{"compound": "CuAl(001) [C2/m]/SnSe(010) [Cmcm] interface", "method": "r2SCAN+rVV10 with HSE06 band edges", "remark": "this method failed a lab check: a barrier's change between two metals on one substrate", "ΦBn [eV]": 0.0309, "ΦBp [eV]": 0.459}